First-principles data

formula	symmetry	case	method	remark	result
Nb5Se2	I4/mmm	-	DFT-r2SCAN	-	density 7.61 g/cm³; energy above competing phases 9 meV/atom; cohesive energy 5.84 eV/atom; states at Fermi level 0.67 per eV per atom
ZrTe4	P4/mcc	-	Boltzmann equation in r²SCAN	without scattering by electrons; metallic, and in good metals electrons carry most of the heat; the lattice part leaves out scattering by electrons, so may be too high	electronic thermal conductivity by Wiedemann Franz at 300 K (r2SCAN) 8.10 W/(m K); ratio of the best direction's lattice thermal conductivity to the worst's at 300 K by the Boltzmann equation in r2SCAN 1.62; lattice thermal conductivity in its worst direction at 300 K by the Boltzmann equation in r2SCAN 3.28 W/(m K); mean lattice thermal conductivity in r2SCAN at 300 K 4 W/(m K)
Ac3PbC	Pm-3m	-	DFT-r2SCAN	-	density 9.10 g/cm³; energy above competing phases 85 meV/atom; cohesive energy 4.57 eV/atom; states at Fermi level 0.51 per eV per atom
HgGaSbTe	Pmn21	-	r²SCAN+rVV10	-	bulk modulus 45 GPa
Cu2ZnSiSeS3	P1	-	r²SCAN+rVV10	-	density 4.45 g/cm³; energy above competing phases 4 meV/atom; cohesive energy 3.96 eV/atom
orthorhombic indium monosulfide	-	-	r²SCAN+rVV10	-	bulk modulus 34 GPa
Mg2Ni2Ta2O9	P-3c1	-	r²SCAN+U	-	bulk modulus 179 GPa
CuPt2S4	P2/m	-	DFT-HSE06	-	computed band gap 0.90 eV
copper(II) arsenate (Cu3(AsO4)2)	P-1	-	r²SCAN+U with independent particles and r²SCAN+U's gap	-	spread of the onset of absorption between polarisations 0.18 eV; electronic permittivity by independent particles 4.15; absorption coefficient at 589 nm 0.00 per μm; limiting solar efficiency of a film 50 nm thick 7.6 %
Hf5Ge3	P63/mcm	-	the Boltzmann equation for a metal (r²SCAN, scaled by Ziman's formula, with PBEsol's spin-orbit correction)	-	phonon-limited resistivity at 77 K by Ziman's formula in r2SCAN, with any correction for spin-orbit coupling 7.34 μΩ cm
Ni5InAl4	P4/mmm	-	r²SCAN with the coupling to phonons	-	Sommerfeld coefficient γ in r2SCAN, with any correction for spin-orbit coupling 13.01 mJ/(mol K²)
Ce2Co3Ga5	Ibam	(101) surface	DFT-r2SCAN	-	surface energy 1.13 J/m²